At the DFT (PBEsol) level, the Y2SiSe(110) surface (space group I4_1/amd) (t_film = 8.1 Å) (remark: doubtful) shows an electronic density of states near the Fermi level (within about 0.2 eV) of 0.412 states/eV per atom. At the HSE12 level, Cu2Ag3Co (space group C2/m) shows an electronic density of states near the Fermi level (within about 0.2 eV) of 0.217 states/eV per atom, an electron spin polarization in an energy window around E_F of -5.02 % and a highest spin magnetic moment among all atomic sites of 1.988 μB. At the hybrid DFT (HSE06) level, a film with its surfaces parallel to the (110) planes of Cu4Pd4Mn (film thickness ~11 Å, plane indexed on the ordered lattice, Ag replacing the outermost Cu atoms) shows an electronic density of states near the Fermi level (within about 0.2 eV) of 0.240 states/eV per atom, an electron spin polarization in an energy window around E_F of -14.01 % and a highest spin magnetic moment among all atomic sites of 4.302 μB. At the BEEF-vdW level, the AlCuNb(100) surface (space group I4mm) (t_film = 8.6 Å) shows an electronic density of states near the Fermi level (within about 0.2 eV) of 0.370 states/eV per atom. At the DFT (PBEsol) level, CoZrBC (space group P4/nmm) shows an electronic density of states near the Fermi level (within about 0.2 eV) of 0.300 states/eV per atom, an isotropic shear modulus μ (Hill approximation) of 134.5 GPa, a Hill-averaged Young's modulus of 341.6 GPa, a C11 of 411.3 GPa, a C12 of 171.6 GPa and a C13 of 154.8 GPa. At the DFT (PBEsol) level, the Al3Fe4Ta(110) surface (space group P4/mmm) (t_film = 10.3 Å) shows an electronic density of states near the Fermi level (within about 0.2 eV) of 0.782 states/eV per atom, an electron spin polarization in an energy window around E_F of -37.75 % and a highest spin magnetic moment among all atomic sites of 2.025 μB. At the HISS+SOC level, the (10-10) surface of Ca3PtAl3Sn2 (space group P-62m) (18.8 Å film) shows an electronic density of states near the Fermi level (within about 0.2 eV) of 0.335 states/eV per atom. At the hybrid DFT (HSE06) level, the AlPt6Y2(001) surface (space group C2/m) (t_film = 12.0 Å) shows an electronic density of states near the Fermi level (within about 0.2 eV) of 0.349 states/eV per atom. At the DFT (r2SCAN) level, the WAs(110) surface (space group I4_1md) (t_film = 3.5 Å) shows an electronic density of states near the Fermi level (within about 0.2 eV) of 0.829 states/eV per atom. According to r²SCAN+rVV10, the Co2Sc2Si(010) surface (space group C2/c) (t_film = 10.0 Å) has an electronic density of states near the Fermi level (within about 0.2 eV) of 0.764 states/eV per atom. At the vdW-DF-cx level, the Nb3CN2(110) surface (space group P2_1) (t_film = 8.8 Å) shows an electronic density of states near the Fermi level (within about 0.2 eV) of 0.530 states/eV per atom. At the hybrid DFT (HSE06) level, BaMgAu2Ga (space group I-4m2) shows an electronic density of states near the Fermi level (within about 0.2 eV) of 0.416 states/eV per atom.